| formula | symmetry | system | experimental value | theory | calculated Eg [eV] |
|---|---|---|---|---|---|
| HfSiO4 | C2 | at 4 GPa | HfSiO4 (amorphous) at ambient pressure: band gap = 6.0 eV | PW91 | 5.1 |